Simulation summary

bare monoclinic HfO2(-111), reaction H2S → SH* + H* (dissociative adsorption), 1.31 nm² cell
functional: r2SCAN+rVV10
saddle-point distance R(H···O) of the bond formed in the reaction: 1.50 Å
saddle-point distance R(S···Hf) of the bond formed in the reaction: 2.75 Å
TS bond length of the scissile H-S bond: 1.47 Å
lower bound for the imaginary frequency ν‡ at the saddle point: 201 cm⁻¹

amorphous In-Ga-O with In:Ga = 1:2, In atom (with a share of the trapped electrons; neighbours O at 2.11, 2.22, 2.31 and 2.45 Å; nearest metal Ga at 2.69 Å; 3.39 Å from the defect) at interstitial H (charge -1; as a hydroxyl; nearest metals Ga at 2.4 Å, Ga at 2.5 Å, Ga at 2.7 Å, Ga at 2.8 Å and In at 3.2 Å)
functional: HSE06 on r2SCAN geometries
remark: such values missed their lab check, which had only other elements; a learned potential made the glass; it may ionize in a larger cell; metals trap two of the electrons, and in HSE06 such forms are almost never as stable as charge +1
¹¹⁵In quadrupolar coupling constant C_Q: -457 MHz
asymmetry parameter η of the electric field gradient tensor: 0.17

α-quartz SiO2 in P3221, B on Si's site next to P on Si's site, net spin 0 μB at charge 0 and 1 μB at charge -1, in a metastable form at charge 0
functional: DFT-HSE06
remark: one charge is never the lowest (negative U); from an extrapolated curve; such values missed their lab check
structural relaxation energy of the q = -1 state from the atomic positions of the q = 0 state: 3.92 eV
Huang-Rhys parameter for charge state -1, from the relaxed geometry of charge state 0: 85

gas-phase dissociative electron attachment e⁻ + Sn(allyl)Me3 → SnMe3⁻ + allyl
functional: CCSD(T)//ωB97X-D3(BJ)
remark: not checked against measurements
thermochemical onset at 0 K: 0.80 eV